First-principles data

With PBE+D3(BJ), we obtain for ordered Al0.75In0.25P (P-43m) (remark: doubtful: it includes the strain energy of another functional's geometry) an energy of mixing from InP and AlP in the F-43m structure of 10.87 meV/atom.